Task: estimate the r2SCAN result for Al2Hf3 (P42/mnm, tetragonal).
Answer: imaginary part of the dielectric constant due to interband transitions at 0.5 eV 82, imaginary part of the dielectric constant due to interband transitions at 0.75 eV 41, imaginary part of the dielectric constant due to interband transitions at 1 eV 36, imaginary part of the dielectric constant due to interband transitions at 1.25 eV 23, imaginary part of the dielectric constant due to interband transitions at 1.5 eV 20 and imaginary part of the dielectric constant due to interband transitions at 2 eV 14